Simulation summary

compound & system & method & remark & result \\
\hline
gaseous CoCp(C2H4)⁻ & doublet, anion of: (cyclopentadienyl)(ethylene)cobalt & ωB97X-D3(BJ) & - & Hirshfeld charge on Co -0.01 e; net Hirshfeld charge on the C₅H₅ ligand -0.52 e; q$_{Hirshfeld}$(C2H4) -0.47 e; Hirshfeld spin population ρ$_{spin}$(Co) 1.11; Hirshfeld spin population of the cyclopentadienyl (Cp) group 0.04; Hirshfeld spin population on the ethylene ligand -0.15 \\
gaseous CoO & name: cobalt monoxide & ωB97X-D3(BJ) & - & Hirshfeld charge on Co 0.37 e; Hirshfeld charge on O -0.37 e; Hirshfeld spin population ρ$_{spin}$(Co) 2.25; Hirshfeld spin population ρ$_{spin}$(O) 0.76 \\
gaseous CoOF & name: fluorooxocobalt & ωB97X-D3(BJ) & - & Hirshfeld charge on Co 0.66 e; Hirshfeld charge on O -0.32 e; Hirshfeld charge on F -0.34 e; Hirshfeld spin population ρ$_{spin}$(Co) 2.95; Hirshfeld spin population ρ$_{spin}$(O) 0.95; Hirshfeld spin population ρ$_{spin}$(F) 0.10 \\
gaseous Co(MeCp)H & name: hydrido(methylcyclopentadienyl)cobalt & ωB97X-D3(BJ) & - & Hirshfeld charge on Co 0.25 e; Hirshfeld partial charge of the methylcyclopentadienyl (MeCp) ligand -0.07 e; partial charge (Hirshfeld) of the lone H on central Co -0.18 e; Hirshfeld spin population ρ$_{spin}$(Co) 2.71; spin population on the MeCp fragment from Hirshfeld analysis 0.26; Hirshfeld spin population of the monatomic H ligand on the central Co 0.02 \\
gaseous CoCl(OH)⁺ & quintet, cation of: chloro(hydroxo)cobalt & ωB97X-D3(BJ) & - & Hirshfeld charge on Co 0.88 e; Hirshfeld charge on Cl 0.05 e; Hirshfeld (stockholder) charge of coordinated OH 0.07 e; Hirshfeld spin population ρ$_{spin}$(Co) 3.04; Hirshfeld spin population ρ$_{spin}$(Cl) 0.41; Hirshfeld spin population on the hydroxo ligand 0.55 \\
gaseous CoO(OH) & name: hydroxooxocobalt & ωB97X-D3(BJ) & - & Hirshfeld charge on Co 0.61 e; partial charge (Hirshfeld) of the lone O on central Co -0.35 e; Hirshfeld (stockholder) charge of coordinated OH -0.27 e; Hirshfeld spin population ρ$_{spin}$(Co) 2.94; Hirshfeld spin population of the monatomic O ligand on the central Co 0.92; Hirshfeld spin population on the hydroxo ligand 0.15 \\
gaseous CoF(CO)2⁻ & doublet, anion of: dicarbonylfluorocobalt & ωB97X-D3(BJ) & - & Hirshfeld charge on Co -0.07 e; Hirshfeld charge on F -0.43 e; Hirshfeld charge per carbonyl ligand -0.25 e; Hirshfeld spin population ρ$_{spin}$(Co) 1.30; Hirshfeld spin population ρ$_{spin}$(F) 0.08; Hirshfeld spin density on each carbonyl ligand -0.19 \\
gaseous CoMe(CO)2⁺ & doublet, cation of: dicarbonyl(methyl)cobalt & ωB97X-D3(BJ) & a ground state's spin is unsure & Hirshfeld charge on Co 0.42 e; Hirshfeld charge of the methyl ligand 0.13 e; Hirshfeld q$_{min}$(CO ligand) 0.22 e; most positive Hirshfeld charge on a single CO ligand 0.23 e; Hirshfeld spin population ρ$_{spin}$(Co) 1.25; CH3 spin population (Hirshfeld) -0.22 \\